Simulation summary

1. antipolar orthorhombic ZrO$_{2}$ (Pbca) with 6.25% of the cations replaced by Al and 3.12% of the anions by Cl, relaxed lattice parameters and positions (zero stress), one Zr$_{30}$Al$_{2}$O$_{62}$Cl$_{2}$ SQS, no configurational averaging: LDA (remark: not checked against measurements) shortest edge of the pseudocubic cell 4.977 Å, middle edge of the pseudocubic cell 5.038 Å, longest edge of the pseudocubic cell 5.235 Å
2. one Se atom on suspended graphene containing a double vacancy with its 4 rim C atoms replaced by N: HSE06-D3(BJ) on r2SCAN+rVV10 geometries (remark: barely checked against measurements) binding energy (at its deepest site, against the free atom, positive if bound) 1.19 eV
3. first transition state in the aqueous cleavage of the Si-C bond of SiF3-CH2SiH3 (a cluster model of SiC or SiCO) by water (helped by ethylenediamine), 3 further explicit waters, etchant at 1 mol/L, associative path; at this point: Si-O forms and H transfer: ωB97M-V/SMD//B3LYP-D4 Si-C Wiberg bond order (bond to the leaving group) 0.83, intrinsic atomic orbital charge on the central Si 2.00 e, intrinsic atomic orbital charge on the leaving C -1.15 e, Si-O Wiberg bond order (forming bond) 0.07
4. amorphous In-Zn mixed oxide with a molar In-to-Zn ratio of 1:3, Zn atom (bonded to 4 O at 1.89 to 2.05 Å), pristine, quenched model 7: r2SCAN (remark: such values missed their lab check; a learned potential made the glass) quadrupole coupling C_Q of ⁶⁷Zn -22.9 MHz, field-gradient asymmetry η 0.65
5. thermal ALD of TiSi on Si-terminated TiSi(210) (axes b < c < a) from Ti(CH3)2Cp2, then Si2Cl6, then H2, doses: 10 Pa for 2 s then 100 Pa for 10 s then 100 Pa for 10 s, with 5 s purges: a mean-field microkinetic model on optB88-vdW//rev-vdW-DF2 (worse than guessing on published processes) (remark: this model missed its lab check; growth from the precursor alone may be false; the model has no sink for the precursor's carbon, so any that stays limits growth; some by-products' volatility is assumed; etching, with solid TiC favoured; that may be false, as this functional puts deposition too far uphill; the cycles swing, perhaps falsely, and their mean is taken; etching may be this functional's error) net Si growth per cycle (400 °C) -0.18 atoms/nm², net Ti growth per cycle (400 °C) -0.18 atoms/nm²
6. In-Ga-Zn oxide (amorphous, 3:2:1 metal atomic ratio), O atom (bonded to 2 In and 1 Ga; 1.74 Å from the defect) at interstitial H (charge +1; as a hydroxyl; nearest metals Zn at 2.4 Å, Ga at 2.5 Å, Zn at 2.5 Å, In at 2.9 Å and In at 3.1 Å): HSE06 on r2SCAN geometries (remark: such values missed their lab check; a learned potential made the glass; the sign means little, as η is near 1) quadrupole coupling C_Q of ¹⁷O 5.26 MHz
7. amorphous Ga-Zn mixed oxide with a molar Ga-to-Zn ratio of 1:2, O atom (bonded to 2 Ga and 1 Zn; 3.86 Å from the defect) at interstitial H (charge -1; as H on metal; nearest metals Zn at 1.7 Å, Zn at 1.8 Å, Zn at 1.9 Å, Zn at 2.6 Å and Zn at 3.3 Å): r2SCAN (remark: not checked against measurements; a learned potential made the glass; usually not the lowest form at this charge; without the cell's charged background, about 0.2 eV higher per unit of positive charge; with the core hole its sign may differ) initial-state O 1s binding-energy shift (relative to its element's mean in the defect-free film) -0.09 eV, initial-state O 1s binding-energy shift (relative to the same atom without the defect) 0.03 eV
8. hydrogen-occupied oxygen vacancy (one H) in a-In-Sn-Zn-O, metal atomic ratio In:Sn:Zn = 4:1:1, charge state -1, H bonded to two In atoms (1.86 and 2.12 Å), closest O 2.53 Å away from H: r2SCAN (remark: a learned potential made the glass; this method's wavenumbers just missed their lab check) highest harmonic wavenumber of H 1450 cm-1, Bader charge of H -0.49 e
9. O vacancy with added 2 H near the interface of SiO2 on relaxed Si0.25Ge0.75(001), within non-crystalline SiO$_{2}$, 0.0 Å from interface no. 1: HSE06 (remark: one site in one model) net spin moment (charge state 0) 0.00 μB
10. m-ZrO$_{2}$, Pt substituting for Zr, overall spin moment 1 μB when the defect charge is +1, 0 μB when it is 0: HISS + one-dimensional multiphonon theory with HSE06 coupling (remark: the carrier changes its orbital on the way; the host also self-traps holes; from an extrapolated curve; near or past the s-wave limit, so it only shows fast capture; such values missed their lab check badly, and real capture can be far faster) direct multiphonon capture cross-section at 300 K (hole capture at charge 0) 2.6e-14 cm²
11. AlCl on Al-terminated NiAl(100): optB88-vdW//rev-vdW-DF2 (remark: the same calculation in rev-vdW-DF2 missed its lab check) adsorption energy (negative if bound) -2.63 eV, formation energy (against Al(s), HCl(g) and H2(g)) -2.43 eV
12. the gas-phase ligand exchange WH3Cl2 + AlH3 → WH4Cl + AlH2Cl: ωB97X-D3(BJ) W-H distance (new bond in the first product) 1.70 Å, W-H Mayer bond order (new bond in the first product) 0.98, Hirshfeld charge on the W in the first product 0.42 e, Al-Cl distance (new bond in the second product) 2.10 Å, Al-Cl Mayer bond order (new bond in the second product) 1.18, Hirshfeld charge on the Al in the second product 0.52 e
13. elementary step CH$_{3}$CH$_{2}$CH$_{2}$C* + * → CH$_{3}$CH$_{2}$CHC* + H* on Ir(100): rev-vdW-DF2 (remark: not checked against measurements) reaction energy (each species adsorbed separately) -0.10 eV
14. bare Ru(0001), band of the symmetric W-C stretch of C bonded to O and W (one mode per cell) at the reacting site after the step W(CO)6 → W(CO)5* + CO*, 1.0 nm² cell: PBEsol (remark: not checked against measurements; the product may have lower forms) infrared intensity (per cell, field normal to the surface) 4.7 km/mol
15. amorphous Ga-Zn mixed oxide with a molar Ga-to-Zn ratio of 5:1, O atom (bonded to 1 Ga and 2 Zn at 1.81 to 1.95 Å), pristine, quenched model 4: r2SCAN (remark: such values missed their lab check; a learned potential made the glass) quadrupole coupling C_Q of ¹⁷O 5.18 MHz, field-gradient asymmetry η 0.51
16. bare Rh(111), band of the in-plane vibration of H bonded to three Rh (one mode per cell) at the reacting site before the step C5H5* + H* → CpH (earlier: CpH dissociates at a bond to H), 1.0 nm² cell: PBEsol (remark: not checked against measurements) infrared intensity (per cell, field normal to the surface) 0.0 km/mol
17. Si(111) with a monolayer of hydrogen (one H bound to each top Si), reaction Si-H* + Ta(NMe2)5 → Si-Ta(NMe2)4* + HNMe2 (ligand exchange on a hydrogen-ended surface), simulation cell of area 1.15 nm²: HSE06-D3(BJ)//r2SCAN+rVV10 with a ωB97M-V cluster correction (remark: not checked against measurements) adsorption energy before reaction (negative if bound) -0.73 eV, reaction energy (from the separated reactants to the separated products) 0.49 eV, reaction energy (from the separated reactants to the adsorbed products, before desorption) 0.01 eV, desorption energy of the gaseous product 0.48 eV
18. gas-phase silylation Ir(hfac)(CO)2 + SiH4 → Ir(SiH3)(CO)2 + Hhfac, Hhfac: hexafluoroacetylacetone (enol), hfac: hexafluoroacetylacetonate: PW6B95-D3(BJ)//ωB97X-D3(BJ) (remark: not checked against measurements) reaction enthalpy at 298 K 128.7 kJ/mol
19. otherwise H-terminated InN(0001)-(2×2) with N adatoms, reaction SiH3* + H* → SiH4(g) (recombinative desorption) at an adatom and the nearest rest atom (N-SiH3 and In-H), surface supercell of 1.30 nm²: r2SCAN+rVV10 (remark: the reference surface relaxed to a lower form) zero-point correction to the activation barrier 0.00 eV
20. aqueous half-reaction [Cu(NH3)(H2O)5]³⁺ + e⁻ ⇌ [Cu(NH3)(H2O)4]²⁺ + H2O: ωB97M-V/SMD//B3LYP-D4 with no outer waters and a literature proton hydration energy (remark: this method missed its lab check; the method's mean absolute error on like measurements is 0.49 V) standard reduction potential vs SHE 3.52 V
21. α-quartz GeO$_{2}$ (space group #152), complex formed by N substituting for O and Y substituting for Ge, charge +1, spin 1/2, about C1 symmetry, nucleus: Ge with 3 O at 1.73 to 1.79 Å and 1 N at 1.89 Å, part of the defect, 1.89 Å from the atom with the most spin: PBEsol on HSE06 geometries (remark: a lower, rearranged state exists) quadrupole coupling eQVzz/h of ⁷³Ge 26.8 MHz, net spin on the atom (in its Voronoi cell) 0.004 electrons
22. loss of one H atom from adsorbed AlH(CH$_{3}$)$_{2}$ to the surface, forming Al(CH$_{3}$)$_{2}$* and H*, on Al-terminated Ni$_{2}$Al$_{3}$(10$\bar{1}$1): r2SCAN+rVV10//rev-vdW-DF2 (remark: the same calculation in rev-vdW-DF2 missed its lab check) activation barrier from the adsorbed reactant 0.51 eV, energy of the transition state relative to the gas-phase reactant -1.43 eV
23. gaseous AlH3(SMe2), name: (dimethyl sulfide)trihydridoaluminium: binary-encounter-Bethe (BEB) theory on G0W0 levels//ωB97X-D3(BJ) (remark: not checked against measurements) electron-impact ionization rate coefficient (Maxwellian electrons, kT = 2 eV) 4.4e-16 m³/s, electron-impact ionization rate coefficient (Maxwellian electrons, kT = 3 eV) 3.6e-15 m³/s, electron-impact ionization rate coefficient (Maxwellian electrons, kT = 5 eV) 2.3e-14 m³/s, electron-impact ionization rate coefficient (Maxwellian electrons, kT = 10 eV) 1.1e-13 m³/s
24. HfAl$_{2}$O$_{5}$ glass, one Kr atom, at one cell's bottleneck, in a ring of 4 Al, 2 Hf and 6 O atoms, centred 1.54 Å from the nearest atom of the undisturbed glass, closest contact Kr to O 2.54 Å: rev-vdW-DF2 on r2SCAN+rVV10 geometries (remark: not checked against measurements; a learned potential made the glass; bonds of the glass change; a lower path may be missing) barrier to permeation (highest point of the easiest path through the glass, relative to the free gas) 5.85 eV, barrier to diffusion (highest point of the easiest path through the glass, relative to the lowest site) 4.37 eV